| Compound | Space group | System | Method | Volume [Å³ per atom] |
|---|---|---|---|---|
| AsCaCdH | P6₃mc, no. 186 | uniaxial [112̄0] strain of +1.5% | B1WC | 19.8 |